At the r2SCAN+U level, BaMnGaF₇ (space group C2/c) shows a magnetic moment of 0.00 Bohr magnetons per atom.

According to r²SCAN, Au7InAl2 (space group I4/mmm) has a shear modulus of elasticity of 23.5 GPa, a Young's modulus of 66.1 GPa, a Poisson coefficient of 0.41, a calculated density of 14 g cm⁻³, a bulk modulus (K) of 121 GPa and a universal elastic anisotropy (AU) of 2.8.

According to r²SCAN, Mn₂Au₃Al (space group Cmmm) has a main component Vzz of the EFG tensor at Al of -0.43 ×10²¹ V/m², an EFG asymmetry parameter η at the Al site of 0.07, an unsigned quadrupole coupling constant (QCC) of Al of 1.54 MHz and a highest Al NQR frequency of 0.461 MHz.

According to r²SCAN, Sr₂AuZn₃Ge₄ (space group P4̄m2) has a C11 of 103 GPa, a C12 of 41.8 GPa, a C13 of 53.2 GPa, a C33 of 114 GPa, a C44 of 33.5 GPa and a C66 of 31.8 GPa.

According to r²SCAN, Li₂CrPaSe₄ (space group P2/m) has a volume magnetization μ0M of 0.34 T and a degree of spin polarisation at the Fermi energy of 100 %.

At the r²SCAN level, CsTlHfF₆ (space group P312) shows a shortest Hf–F bond length of 2.01 Å, a shortest Tl–F bond length of 2.76 Å and a shortest Cs–F bond length of 3.04 Å.

At the r²SCAN level, BaPd₅Sb₃ (space group Cmcm) shows a shortest Pd–Sb bond length of 2.60 Å and a shortest Ba–Sb bond length of 3.59 Å.

At the r²SCAN level, ThTc2Si2 (space group I4/mmm) shows a ħω_p (intraband, unscreened) of 4.43 eV, a minimum Drude plasma frequency over polarization directions of 4.06 eV, a lowest plasmon energy of 6.37 eV, a percentage of solar radiation absorbed by an opaque slab of 47 %, a VLT (10 nm film) of 36 % and a spectral extent of optical hyperbolicity of 0.00 eV.